At the r²SCAN level, ZrCuSiAs (space group P4/nmm) shows a bulk modulus of 133 GPa.

At the r2SCAN+rVV10 level, P6/mmm TaB2(10-11) on F-43m InP(110) shows a shortest interatomic distance across the interface of 1.91 Å and a potential step due to the interface dipole of -0.190 eV.

At the r2SCAN+rVV10 level, cubic AgBr(100) deposited on tetragonal BaHfN<sub>2</sub>(001), lattice match 2 shows a work of separation of 0.951 J/m², a shortest interatomic distance across the interface of 2.06 Å and a potential step due to the interface dipole of 1.86 eV.

At the r²SCAN level, oxygen in copper at 750 K shows a ΔG<sub>seg</sub> at grain boundaries of -0.794 eV, a GB segregation energy at the energetically preferred site of -1.21 eV and a change in crystal volume due to one solute atom of 11.5 Å³.

At the r2SCAN+rVV10 level, fcc Ag(110) deposited on tetragonal AgGaSe<sub>2</sub>(101) (remark: this method failed a lab check: work of separation) shows a work of separation of 1.25 J/m².

According to r2SCAN+rVV10, trigonal PtSe<sub>2</sub>(0001) deposited on orthorhombic Ag<sub>2</sub>O<sub>3</sub>(010) has a shortest interatomic distance across the interface of 1.65 Å and a potential step due to the interface dipole of -1.35 eV.

At the r²SCAN level, Mo3Ir on amorphous SiO2 (remark: a learned potential made the glass) shows an effective work function of 4.27 eV, a work function Φ of the detached electrode of 4.20 eV and a work of separation W<sub>sep</sub> without relaxation of 1.65 J/m².

According to r2SCAN+rVV10, monoclinic MnPS<sub>3</sub>(001) deposited on hexagonal perovskite Ba<sub>5</sub>Nb<sub>4</sub>O<sub>15</sub>(0001) has a work of separation of 0.374 J/m², a shortest interatomic distance across the interface of 3.49 Å and a potential step due to the interface dipole of 0.153 eV.

At the r2SCAN+rVV10 level, trigonal SnSe<sub>2</sub>(0001) deposited on cubic Si(111) shows a shortest interatomic distance across the interface of 2.30 Å.

At the r2SCAN+rVV10 level, P-62m Pd2Si(11-21) on F-43m CdSe(110) (remark: this method failed a lab check: work of separation) shows a work of separation of 0.954 J/m².

According to r2SCAN+rVV10 with HSE06 band edges, P-4m2 AlInAs2(100) [zincblende (110)] on R-3m KSmS2(10-14) (remark: 4f levels left out) has a VBM of the film relative to the substrate of 1.59 eV and a CBM of the film relative to the substrate of -0.100 eV.

According to r²SCAN, HfCs<sub>2</sub>Te<sub>3</sub>O<sub>12</sub> (space group #166) has a shear elastic modulus of 88 GPa and a modulus of elasticity in tension of 213 GPa.